{"compound": "As4 Ba8 S1 Se1", "space_group": "F4̄3m", "method": "WC", "remark": "doubtful: it includes the strain energy of another functional's geometry", "enthalpy of mixing ΔH_mix from the Fd3̄m end members Ba₄As₂S and Ba₄As₂Se [meV/atom]": 0.809}